Simulation summary

Formula & Symmetry & System & Method & Isotropic ¹³C hyperfine coupling constant [MHz] & ¹³C anisotropic hyperfine parameter b (A∥ = a + 2b) [MHz] & Site spin magnetisation (Voronoi-cell integration) [electrons] \\
\hline
4H-CSi & P6_3mc & complex formed by a magnesium atom occupying a silicon lattice site and a carbon self-interstitial (Mg_{Si}–C_{i}), 4H polytype, charge -1, spin 1/2, on the quasi-cubic site of Si, about Cs symmetry, nucleus: C with 4 Si at 1.86 to 1.90 Å, 3.03 Å from the atom with the most spin, mean of 2 alike & DD-PBE0 on HSE06 geometries & 11.4 & 1.85 & 0.017 \\